Task: estimate the DFT (r2SCAN) result for Cl substituting for Se (site 1 of 2) in Y4ZnSe3 (space group I4/mmm) (1 in 12).
Answer: average DOS within approximately ±0.4 eV of the Fermi level 0.411 states/eV per atom

Q: What does SCAN+rVV10 give for a neutral vacancy on the Se sublattice (v_Se) (3-fold site) in monoclinic V2PdS2Se4 (space group C2/m) (27-atom supercell)?
A: The average DOS within approximately ±0.4 eV of the Fermi level is 0.309 states/eV per atom, the spin polarization around the Fermi energy is 26.15 %, the cell spin magnetic moment is 2.531 μB and the maximum atom-resolved spin moment is 1.043 μB.

Q: What does rMGGAC give for substitutional Ga on the In site (Ga_In) in orthorhombic InAg3Mg2 (space group Cmmm) (Ga doping level: 25%)?
A: The average DOS within approximately ±0.4 eV of the Fermi level is 0.241 states/eV per atom.

Q: What does HISS give for SnGe7 (space group Pm)?
A: The average DOS within approximately ±0.4 eV of the Fermi level is 0.019 states/eV per atom.

Task: estimate the hybrid DFT (HSE06) result for a neutral vacancy on the Al sublattice (V_Al) (site 3 of 3) in rhombohedral Al9YCa2 (space group R-3m) (48-atom supercell).
Answer: average DOS within approximately ±0.4 eV of the Fermi level 0.359 states/eV per atom

Q: What does optB88-vdW give for a neutral Pt vacancy (site 3 of 4) in MoPt9In2 (space group P4/mmm) (24-atom cell)?
A: The average DOS within approximately ±0.4 eV of the Fermi level is 0.655 states/eV per atom.

Task: estimate the MVS result for a neutral S vacancy (next to 4 In) in In5GaS8 (space group I-4) (28-atom cell).
Answer: average DOS within approximately ±0.4 eV of the Fermi level 0.177 states/eV per atom

Q: What does PBEsol+SOC give for tetragonal PbSn (space group I-4m2)?
A: The average DOS within approximately ±0.4 eV of the Fermi level is 0.549 states/eV per atom and the enthalpy of mixing ΔH_mix with respect to pure I41/amd tin and I41/amd lead is 39.55 meV atom⁻¹.

Q: What does DFT (r2SCAN) give for substitutional Pb on the Sn site (Pb_Sn) in cubic SnCu4Ag (space group F-43m) (1 of 4 replaced)?
A: The average DOS within approximately ±0.4 eV of the Fermi level is 0.357 states/eV per atom.

Task: estimate the DFT (r2SCAN) result for substitutional In on the Ag site (In_Ag) in tetragonal Al5AgCo4 (space group P4/mmm) (1 of 4 replaced).
Answer: average DOS within approximately ±0.4 eV of the Fermi level 0.414 states/eV per atom

Task: estimate the v2-sregTM result for trigonal CrNbP (space group P31m).
Answer: average DOS within approximately ±0.4 eV of the Fermi level 0.763 states/eV per atom and maximum atom-resolved spin moment 0.002 μB

Task: estimate the DFT (PBEsol) result for LaNb2Al4 (space group I4/mmm).
Answer: average DOS within approximately ±0.4 eV of the Fermi level 0.700 states/eV per atom

Q: What does DFT (r2SCAN) give for substitutional Mo on the Fe site (Mo_Fe) (next to 3 Fe and 5 Si) in cubic Fe11Si5 (space group Pm-3m) (1 of 22 replaced) (remark: doubtful)?
A: The average DOS within approximately ±0.4 eV of the Fermi level is 0.666 states/eV per atom, the spin polarization around the Fermi energy is -29.41 %, the cell spin magnetic moment is 36.84 μB and the maximum atom-resolved spin moment is 2.822 μB.

Task: estimate the DFT (r2SCAN) result for substitutional Ta on the Nb site (Ta_Nb) in orthorhombic Nb2ZrP (space group Cmcm) (1 of 12 replaced).
Answer: average DOS within approximately ±0.4 eV of the Fermi level 0.469 states/eV per atom

Q: What does r²SCAN+SOC give for Mg3La4Zn (space group P4/mmm)?
A: The average DOS within approximately ±0.4 eV of the Fermi level is 0.959 states/eV per atom.

Task: estimate the r²SCAN-L result for substitutional N on the Se site (N_Se) (site 3 of 4) in 4Ha-NbSe2 (1 of 24 replaced).
Answer: average DOS within approximately ±0.4 eV of the Fermi level 0.719 states/eV per atom